Calculations on the reaction Ge-O-H* + TiCl4 → Ge-O-TiCl3* + HCl (next cycle's ligand exchange; following O-H* + GeCl4 → O-GeCl3* + HCl and then O-GeCl3* + H2O → O-GeCl2(OH)* + HCl and then O-GeCl2(OH)* + H2O → O-GeCl(OH)2* + HCl and then O-GeCl(OH)2* + H2O → O-Ge(OH)3* + HCl; the grafted Ge is bonded to one O of the surface) on α-cristobalite SiO2(101) slab with 4.9 single Si–OH groups per square nanometer of surface (calculated in a cell of 1.63 square nanometers) with r²SCAN+rVV10 (remark: not checked against measurements) yield an adsorption energy before reaction (negative if bound) of -0.82 eV, a reaction energy (from the separated reactants to the separated products) of -0.25 eV, a reaction energy (from the separated reactants to the adsorbed products, before desorption) of -0.77 eV and a desorption energy of the gaseous product of 0.52 eV.